According to TASK, a Si_3≡B configuration, B substituting for the dangling-bond C, near the Al2O3/4H-SiC(0001) interface (1.1 Å into the 4H-SiC from its (000-1) carbon-face interface with Al2O3 (interface 2)) (remark: one site in one model; one charge is only metastable; the same calculation in HSE06 missed its lab check) has a defect level (+2/+1) above E_V of 4H-SiC of -0.63 eV.